Calculated properties

rev-vdW-DF2 predicts that Al(acac) adsorbed on Al/Cu-terminated θ-CuAl2(101) (acac: acetylacetonate) has a longest Al-O bond length within the adsorbate of 1.83 Å and a longest C-O bond length within the adsorbate of 1.52 Å.